crystal; method; remark; result
Zn(0001)/Al2O3(0001) (corundum structure); r2SCAN+rVV10; -; spacing 2.28 Å
Cd(0001)/YF3(010) (β-YF3 structure); r2SCAN+rVV10; this method failed a lab check: a work of adhesion's change between two substrates; "work of separation 0.300 J/m²; work of adhesion (at most twice the metal's surface energy) 0.302 J/m²; contact angle 110 degrees"